Calculated properties

* Ga-site Fe with added H close to the a-Al$_{2}$O$_{3}$/a-InGaZnO$_{4}$ interface, 2.3 Å into the amorphous InGaZnO4 from interface 1: HSE06 (remark: one site in one model; this method missed its lab check) isotropic 57Fe hyperfine splitting constant of the atom bearing the most spin density, in the +2 charge state -19.8 MHz